DFT results

formula; case; theory; remark; isotropic ¹¹⁵In hyperfine coupling [MHz]; principal ¹¹⁵In hyperfine value (smallest in size) [MHz]; principal ¹¹⁵In hyperfine value (middle in size) [MHz]; principal ¹¹⁵In hyperfine value (largest in size) [MHz]
amorphous In-Ga-Zn oxide (In:Ga:Zn = 10:1:1); "In atom (neighbours O at 2.11, 2.13, 2.16 and 2.22 Å; nearest metal In at 3.13 Å; 1.75 Å from the defect) with the most spin in its sphere at an O vacancy (charge +1; the missing O was bonded to 2 In and 1 Ga; nearest metals In at 1.8 Å, In at 2.2 Å, Ga at 2.8 Å, In at 3.2 Å and In at 3.5 Å)"; HSE06 on r2SCAN geometries; "not checked against measurements; a learned potential made the glass; it may ionize in a larger cell; this method's Ga and In couplings were 30 to 70% too small in two measured radicals; the isotropic part lacks core polarization; this form is never the stable one in HSE06"; 4643; 4546; 4556; 4827
amorphous In-Ga oxide (In:Ga = 1:1); "In atom (neighbours O at 2.06, 2.10, 2.16, 2.22 and 2.29 Å; nearest metal Ga at 2.84 Å; 2.72 Å from the defect) at an O vacancy holding one H (charge 0; as H on metal; the missing O was bonded to 3 In and 1 Ga; nearest metals Ga at 1.7 Å, In at 2.2 Å, In at 2.7 Å, In at 2.8 Å and Ga at 3.5 Å)"; DFT-r2SCAN; "not checked against measurements; a learned potential made the glass; this method's Ga and In couplings were 30 to 70% too small in two measured radicals; the isotropic part lacks core polarization; this form is never the stable one in HSE06"; 706; 668; 677; 771